DFT results

Dy2O3 (Ia-3), interstitial Ar by DFT-r2SCAN (remark: the guest may have taken a host atom's site; this charge state isn't settled) -> Bader charge of the Ar atom (defect charge +2) -0.04 e, Bader charge of the Ar atom (defect charge +1) -0.05 e
wurtzite CdSe (P63mc), interstitial Ar by r2SCAN+rVV10 -> Bader charge of the Ar atom (defect charge 0) -0.10 e
ferroelectric LiNbO3 (R3c), interstitial Ar by DFT-r2SCAN (remark: the guest may have taken a host atom's site; this charge state isn't settled) -> Bader charge of the Ar atom (defect charge -1) -0.05 e